Calculated properties

Ti4CN3(010) surface (C2/m, No. 12), 4.5 Å film | PBEsol | average nearest-neighbour interatomic distance 2.052 angstrom | geometric slab thickness excluding atomic radii 3.135 angstrom | shortest interatomic distance 2.003 angstrom
palladium diarsenide, slab model of the (001) surface, about 9 Å thick, with Bi for the outermost As | PBEsol | average nearest-neighbour interatomic distance 2.510 angstrom | out-of-plane distance between the outermost atoms 8.369 angstrom | substituent–host nearest-neighbor distance in the film 2.727 angstrom
Fe2Co(010) surface (Fmmm, No. 69), 7.9 Å film | PBEsol | average nearest-neighbour interatomic distance 2.389 angstrom | geometric slab thickness excluding atomic radii 5.981 angstrom | shortest interatomic distance 2.339 angstrom
MgSn2O3(010) surface (P21/m, No. 11), 6.0 Å film | PBE | average nearest-neighbour interatomic distance 2.069 angstrom | geometric slab thickness excluding atomic radii 4.161 angstrom | shortest interatomic distance 1.951 angstrom
wurtzite magnesium telluride(11-20) surface, 6.9 Å film | r2SCAN | average nearest-neighbour interatomic distance 2.739 angstrom | geometric slab thickness excluding atomic radii 4.879 angstrom | shortest interatomic distance 2.715 angstrom
TiGeO4 (Cmmm), (010) surface, 9.6 Å film | PBEsol | average nearest-neighbour interatomic distance 1.881 angstrom | geometric slab thickness excluding atomic radii 8.925 angstrom | shortest interatomic distance 1.812 angstrom
Fe3Sn(0001) surface (P63/mmc, No. 194), 8.5 Å film | PBEsol | average nearest-neighbour interatomic distance 2.508 angstrom | geometric slab thickness excluding atomic radii 6.983 angstrom | shortest interatomic distance 2.446 angstrom
shcherbinaite (divanadium pentoxide), (010)-oriented surface, 5.8 Å film | PBEsol | average nearest-neighbour interatomic distance 1.694 angstrom | geometric slab thickness excluding atomic radii 4.395 angstrom | shortest interatomic distance 1.586 angstrom
fcc cobalt metal(001) surface, 3.5 Å film | PBEsol | average nearest-neighbour interatomic distance 2.333 angstrom | geometric slab thickness excluding atomic radii 1.563 angstrom | shortest interatomic distance 2.333 angstrom
Fe2PtNi(110) surface (Pmmm, No. 47), 6.3 Å film | PBEsol | average nearest-neighbour interatomic distance 2.480 angstrom | geometric slab thickness excluding atomic radii 4.284 angstrom | shortest interatomic distance 2.440 angstrom
PtSTe (P3m1, No. 156), two-dimensional structure, 1 layer | PBE+D3(BJ) | average nearest-neighbour interatomic distance 2.526 angstrom | out-of-plane distance between the outermost atoms 2.661 angstrom | unit-cell parameter a 3.759 angstrom
LaSi2NbO8(100) surface (I-4m2, No. 119), 3.4 Å film | PBEsol | average nearest-neighbour interatomic distance 1.732 angstrom | geometric slab thickness excluding atomic radii 2.610 angstrom | shortest interatomic distance 1.617 angstrom